First-principles data

| compound | system | theory | remark | result |
|---|---|---|---|---|
| unsupported 12-cation-layer (101) slab cleaved from ferroelectric o-HfO2 (Pca21) | polarization along c, 1 OH⁻ adsorbed on the positive surface and 1 H⁺ on the negative surface per 36 Å² cell | r2SCAN+rVV10 | not checked against measurements; sensitive to the arrangement of H; the k-mesh can miss a band edge | surface ionization energy at the positive end of the polarization 6.32 eV; VBM depth below the vacuum level of the negative polar face 5.92 eV; depth of the conduction band minimum below the vacuum level of the positive polar face 2.04 eV; P− surface electron affinity 1.64 eV; theoretical E_gap (counting any surface states) 4.3 eV |
| freestanding ZrO2 membrane with (101) faces and 5 cation layers, derived from the tetragonal P42/nmc polymorph | indexed in a 3.6 × 3.6 × 5.2 Å basis, double-sided replacement of oxygen with NH, 2 per side per 45 Å² cell | one-shot HSE06 on r2SCAN+rVV10 orbitals and geometries | this method missed its lab check; sensitive to the arrangement of H; the k-mesh can miss a band edge | average bulk-referenced IP of the two surfaces 7.40 eV |
| unsupported 6-cation-layer (001) slab cleaved from ferroelectric o-Hf0.5Zr0.5O2 (Pca21) | polar axis c, Hf and Zr in alternate planes, with 2 × (O added as a peroxide) on each face per 26 Å² cell, faces named by its polarization as cut | HSE06 on r2SCAN+rVV10 geometries | not checked against measurements; the film left that phase as it relaxed, and what it became depends on the search; the k-mesh can miss a band edge | surface ionization energy at the positive end of the polarization 7.43 eV; VBM depth below the vacuum level of the negative polar face 8.57 eV; depth of the conduction band minimum below the vacuum level of the positive polar face 2.81 eV; P− surface electron affinity 3.94 eV; theoretical E_gap (counting any surface states) 4.6 eV |
| 5-cation-layer free-standing (001) slab of α-PbO2-structured GeO2 (Pbcn) | hkl relative to a 4.3 Å × 5.3 Å × 4.8 Å cell, unpassivated | r2SCAN+rVV10 | the same calculation in HSE06 missed its lab check; the k-mesh can miss a band edge | average bulk-referenced IP of the two surfaces 9.05 eV |